- aqueous-phase transformation of octahedral [InCl(OH)(H2O)4]⁺ (S = 0) into trigonal bipyramidal [InCl(OH)(H2O)3]⁺ (S = 0), balanced by liquid water: PBE0-D3(BJ)/SMD//B3LYP-D4 with no outer waters (remark: not checked against measurements) standard Gibbs energy difference (products − reactants) at 25 °C 6.2 kJ mol⁻¹
- GaN (wurtzite), Sr content 8.33% and Ti content 8.33% of cation sites, stress-free, one quasi-random Ga40Sr4Ti4N48 cell: HSE06 (remark: not checked against measurements) electromechanical coupling coefficient k_t² 1.8 %
- an O vacancy near the interface of amorphous Al2O3 on β-Ga2O3(-201), 6.0 Å into the β-Ga2O3 from interface 2, at a site bonded to 4 Ga: r2SCAN (remark: one site in one model; a metastable level in HSE06; the same calculation in HSE06 missed its lab check) Fermi-level position of the +1/0 charge-state crossover above the β-Ga2O3 VBM 1.90 eV
- wz-AlN with Zr and compensating vacancies on 18.8% and 6.25% of the cation lattice sites, respectively, stress-free, one quasi-random Al36Zr9N48 cell, lowest unconstrained path found for polarization reversal in 48 formula units: r2SCAN+rVV10 volume per cation site at the transition state 22.82 Å3, saddle-point c/a ratio 1.579, calculated band gap (at the transition state) 3.02 eV